Calculated properties

## KBiO₂ (#15)
r2SCAN results
mass density: 6.09 g/cm^3
E_compound − E_competing phases: -51 meV per atom
cohesive energy Ec: 3.70 eV per atom

## CsZnAs (Cmce)
r2SCAN+rVV10 results
mass density: 4.75 g/cm^3
cohesive energy Ec: 2.41 eV per atom

## Ca₂ScNbO₆ (#146)
LDA results
mass density: 4.36 g/cm^3

## Pb(SCN)2 (C2/m)
r2SCAN+rVV10 results
mass density: 3.96 g/cm^3
cohesive energy Ec: 4.79 eV per atom
lab value: Pb(SCN)2 (C2/c): density 3.82 g/cm³ (298 K)

## Tl₂ZnAlTe₅ (#44)
r2SCAN+rVV10 results
mass density: 6.55 g/cm^3
cohesive energy Ec: 2.87 eV per atom
electronic density of states at the Fermi level N(EF): 0.107 per eV per atom

## rutile FeF2 (P42/mnm)
r2SCAN+U results
mass density: 4.24 g/cm^3
E_compound − E_competing phases: -193 meV per atom
lab value: density 4.28 g/cm³ (rutile)

## CdTi(BO₃)₂ (#163)
r2SCAN+rVV10 results
mass density: 4.58 g/cm^3
E_compound − E_competing phases: 14 meV per atom
cohesive energy Ec: 6.21 eV per atom

## KNbTeS (#186)
r2SCAN results
mass density: 5.04 g/cm^3
E_compound − E_competing phases: 132 meV per atom
cohesive energy Ec: 4.17 eV per atom

## ScAl₂N₃ (#36)
r2SCAN results
mass density: 3.39 g/cm^3
E_compound − E_competing phases: 119 meV per atom
cohesive energy Ec: 5.96 eV per atom

## Sr3NbSb3O (Pnma)
r2SCAN+rVV10 results
mass density: 4.75 g/cm^3
E_compound − E_competing phases: 61 meV per atom
cohesive energy Ec: 4.40 eV per atom

## Ca₃MgPd₂Cd₄ (#127)
PBEsol results
mass density: 6.00 g/cm^3
electronic density of states at the Fermi level N(EF): 0.53 per eV per atom

## Ni₃PS₄ (#5)
r2SCAN results
mass density: 4.35 g/cm^3
E_compound − E_competing phases: 163 meV per atom
cohesive energy Ec: 3.95 eV per atom
electronic density of states at the Fermi level N(EF): 0.30 per eV per atom